Crystal	Symmetry	Functional	Result
Er2Be2GeO7	P-421m	DFT (r2SCAN)	√⟨u²⟩ per Cartesian component for Er at 298 K 0.065 angstrom; √⟨u²⟩ per Cartesian component for Be at 298 K 0.070 angstrom; √⟨u²⟩ per Cartesian component for Ge at 298 K 0.057 angstrom; √⟨u²⟩ per Cartesian component for O at 298 K 0.074 angstrom
Sr4MnF10	I4/m	r2SCAN+U	√⟨u²⟩ per Cartesian component for Sr at 298 K 0.085 angstrom; √⟨u²⟩ per Cartesian component for Mn at 298 K 0.101 angstrom; √⟨u²⟩ per Cartesian component for F at 298 K 0.118 angstrom
YBi2O4Cl	P4/mmm	DFT (r2SCAN)	√⟨u²⟩ per Cartesian component for Y at 298 K 0.076 angstrom; √⟨u²⟩ per Cartesian component for Bi at 298 K 0.075 angstrom; √⟨u²⟩ per Cartesian component for O at 298 K 0.084 angstrom; √⟨u²⟩ per Cartesian component for Cl at 298 K 0.131 angstrom
ScIn2AlO6	R3	DFT (r2SCAN)	√⟨u²⟩ per Cartesian component for Sc at 298 K 0.063 angstrom; √⟨u²⟩ per Cartesian component for In at 298 K 0.062 angstrom; √⟨u²⟩ per Cartesian component for Al at 298 K 0.062 angstrom; √⟨u²⟩ per Cartesian component for O at 298 K 0.070 angstrom
Na3Cd2SbO6	C2/m	DFT (r2SCAN)	√⟨u²⟩ per Cartesian component for Na at 298 K 0.114 angstrom; √⟨u²⟩ per Cartesian component for Cd at 298 K 0.079 angstrom; √⟨u²⟩ per Cartesian component for Sb at 298 K 0.063 angstrom; √⟨u²⟩ per Cartesian component for O at 298 K 0.081 angstrom
ZrSe2	R-3m	r2SCAN+rVV10	√⟨u²⟩ per Cartesian component for Zr at 298 K 0.110 angstrom; √⟨u²⟩ per Cartesian component for Se at 298 K 0.102 angstrom
HgCd(SCN)4	I-4	DFT (r2SCAN)	√⟨u²⟩ per Cartesian component for Hg at 298 K 0.198 angstrom; √⟨u²⟩ per Cartesian component for Cd at 298 K 0.206 angstrom; √⟨u²⟩ per Cartesian component for C at 298 K 0.196 angstrom; √⟨u²⟩ per Cartesian component for N at 298 K 0.237 angstrom; √⟨u²⟩ per Cartesian component for S at 298 K 0.204 angstrom
B19 WIr	Pmma	DFT (r2SCAN)	√⟨u²⟩ per Cartesian component for W at 298 K 0.049 angstrom; √⟨u²⟩ per Cartesian component for Ir at 298 K 0.047 angstrom